Calculated properties

monoclinic hafnia (P2_1/c), In on the Hf site (InHf), charge +1, spin 1, about C1 symmetry, nucleus: Hf with 7 O at 2.07 to 2.19 Å, 3.7 Å from the atom with the most spin; DD-PBE0 on HSE06 geometries (remark: a lower, rearranged state exists; the isotropic part lacks core polarization); isotropic hyperfine coupling constant of ¹⁷⁷Hf -10.9 MHz; b(¹⁷⁷Hf) in A∥ = a + 2b 0.36 MHz